* Rh(C₂H₄)Cl₂ adsorbed on the Rh(111) surface: rev-vdW-DF2 shortest bond from adsorbate Rh to surface Rh 2.56 Å, shortest bond from adsorbate Cl to surface Rh 2.36 Å, Rh-C bond length within the adsorbate 2.19 Å, C-H bond length within the adsorbate 1.09 Å, C-C bond length within the adsorbate 1.40 Å, longest Rh-Cl bond length within the adsorbate 2.39 Å